compound & symmetry & functional & remark & result \\
\hline
(310)-oriented Ag3 As1 O4 surface & P$\bar{4}$3n, cubic & r2SCAN & perhaps lowered by a distortion & E$_{surf}$ 0.55 J m⁻² \\
H4 P2 Sr3 & C2/m, monoclinic & HSE06 & - & computed band gap E$_g$ 1.73 eV \\
Ba$_2$Ge (barium germanide) & Fm$\bar{3}$m, cubic & HSE06 & - & computed direct gap E$_g$^dir 0.35 eV; computed E$_g$^SOC 0.33 eV \\
Al1 Ca1 Ge1 N3 & Cc, monoclinic & G₀W₀@r²SCAN & - & computed G₀W₀ quasiparticle band gap 5.04 eV \\
Cu$_7$RuV$_8$O$_{32}$ (copper ruthenium vanadium oxide) & C2/m, monoclinic & r2SCAN & the magnetic order is undecided & net spin moment 0.10 μB per atom \\
Cl32 Cs15 Cu1 I16 Pd8 & Cm, monoclinic & HSEsol & - & crystallographic density D$_x$ 4.27 g/cm³; energy above the lowest-energy combination of other phases 24 meV atom⁻¹ \\
KFeP2O7 & P21/c & r²SCAN+U & - & crystallographic density D$_x$ 3.05 g/cm³; energy above the lowest-energy combination of other phases -42 meV atom⁻¹ \\
ordered PtSb$_{0.5}$P$_{1.5}$ & P2$_1$, monoclinic & r²SCAN+rVV10 & - & net spin moment 0.00 μB per atom \\
Hg2Ta2O7 & C2/c & r2SCAN & - & E$_f$ -2.13 eV atom⁻¹ \\
intermetallic Ba$_3$NiZn$_2$ & Cmcm, orthorhombic & r2SCAN & - & E$_f$ -0.09 eV atom⁻¹ \\
Ho$_2$Sn$_2$O$_7$ pyrochlore & - & r²SCAN+rVV10 & - & cell volume per atom 12.5 Å3/atom \\
SiOS & C2 & r2SCAN & - & cell volume per atom 21.6 Å3/atom \\